formula  case  theory  remark  Arrhenius Ea of defect diffusivity D, charge +1, 100–400 °C [eV]  log10 of the Arrhenius prefactor of the diffusivity in cm²/s for charge +1 between 100 and 400 °C
interstitial H in amorphous In-Zn-O with an In/Zn atomic ratio of 1/5  150-atom cell, configuration 4  HISS + transition-state theory with r²SCAN prefactors  a learned potential made the glass; the activation energy is too high, to judge by measurements  1.10  -2.6